We ran PW91 on NaZn2 (space group P6/mmm, No. 191) (external pressure of 8 GPa) and found that its density of electronic states g(E) within roughly 0.2 eV on either side of the Fermi level is 0.271 states/eV per atom.
We ran WC on tetragonal PbTiO3 (space group P4mm, No. 99) (+1.5% (100) biaxial strain, out-of-plane dimension fixed) (remark: without LO-TO splitting) and found that its top zone-centre optical mode is 617 cm^-1. In the lab, unstrained PbTiO3 (tetragonal, P4mm) shows a highest zone-centre phonon of 794 cm⁻¹ (single crystal, A1(LO3) mode, Raman).